Calculated properties

According to r2SCAN+rVV10, Si(nPr)(OMe)3 adsorbed on α-cristobalite SiO2(101) with 2.4 OSiMe3 and 2.4 OH per nm² (coverage 0.61 per nm², intact) (remark: distant slab atoms move, so it may depend on the cell's size; one of several forms of this termination) has a shortest hydrogen bond (O-H···O, from the surface's H to the acceptor) of 1.72 Å, a largest change in Si-O bond length on adsorption of 0.021 Å and a largest change in C-O bond length on adsorption of 0.017 Å. At the r2SCAN+rVV10 level, P(OMe)3 adsorbed on hydroxylated α-Al2O3(0001), with 15.3 bridging OH per nm² (associative (non-dissociative) adsorption at 0.73 nm⁻²) shows a shortest hydrogen bond (O-H···O, from the surface's H to the acceptor) of 1.86 Å and a largest change in C-O bond length on adsorption of 0.011 Å. At the r2SCAN+rVV10 level, BuSH adsorbed on amorphous Si3N4 with 4.3 NH2 and 4.3 NH per nm² (associative (non-dissociative) adsorption at 0.86 nm⁻²) (remark: one small patch, and a learned potential made the glass; the surface is metastable, as it has a lower form) shows a shortest hydrogen bond (S-H···N, from the adsorbate's H to the acceptor) of 2.05 Å and a largest change in S-H bond length on adsorption of 0.027 Å. According to r2SCAN+rVV10, NH3 on Si(100)-(2×1) where every dimer carries one OH on one atom and one H on the other, the OH always on the same side of the row (associative (non-dissociative) adsorption at 0.85 nm⁻²) has a shortest hydrogen bond (O-H···N, from the surface's H to the acceptor) of 1.65 Å and a largest change in N-H bond length on adsorption of 0.006 Å.